PBEsol ΔSCF on r2SCAN+rVV10 geometries predicts that a W atom (bonded to 6 F, and to N of the surface) of intact adsorbed WF6 on (NH2 + H)/AlN(10-10) (one Al-NH2 bond per top Al, one N-H bond per top N) (θ = 1.08 nm⁻²) (remark: not checked against measurements; at best metastable, as a reacted form is lower; a bond of the surface opens; less sure, as electrons probably drifted into a level that the hole pulls down; less sure for a transition metal in a compound) has a ΔBE(W 4f7/2) vs. gas-phase WF6 (reference W bonded to 6 F) of -5.23 eV.
PBEsol ΔSCF on r2SCAN+rVV10 geometries predicts that a surface W atom (bonded to 10 W, and to 2 C and Ru of the adsorbate; 0.1 Å above the adsorbate-free surface's top heavy atom) beside intact adsorbed RuCp2 on clean (110) surface of tungsten (θ = 0.88 nm⁻²) (remark: its lab check passed, but had no case like this; partly dissociated, with a bond stretched by over 18%) has a W 4f7/2 core-level shift with respect to the substrate line of -0.01 eV.